First-principles data

1. stishovite (SiO2) (P42/mnm): revTPSS effective mass of electrons 0.41 m_e; vs measured: SiO2 (amorphous): electron mass 0.5 m_e (film, tunnelling effective mass, thermally grown thin oxide, Fowler-Nordheim tunnelling)
2. TaNbS5 (tantalum niobium sulfide) (P2/m): PBEsol effective mass of electrons 0.41 m_e